* ZnSe, Li on the Zn site neighboring Cl on the Se site, 0 charge state, C_3v configuration: r²SCAN Li–Cl bond length at the defect (64-site supercell, single k-point) 2.455 angstrom, net μ_spin 0 μ_B